AlPt2Y (space group R-3m), (11-20) slab, slab thickness = 8.7 Å | r²SCAN+D3(BJ)+SOC | surface formation energy: 1.9 J m-2